compound  symmetry  theory  V/N [Å³ per atom]
orthorhombic CaGa2Se2Te2  No. 66  PBEsol  27.5
tetragonal SbPS  No. 129  HSE06+D3(BJ)  18.6